First-principles data

La2Mo2C3 (lanthanum molybdenum carbide) [C2/m] by r²SCAN -> formation enthalpy -0.27 eV/atom
BaCu2Sb2 (barium copper antimonide) [I4/mmm] by r²SCAN -> formation enthalpy -0.54 eV/atom
KAg4Te3 (potassium silver telluride) [P4/mmm] by r²SCAN -> formation enthalpy -0.34 eV/atom
Ag3BiSe4 (silver bismuth selenide) [P-1] by r²SCAN+rVV10 -> formation enthalpy -0.10 eV/atom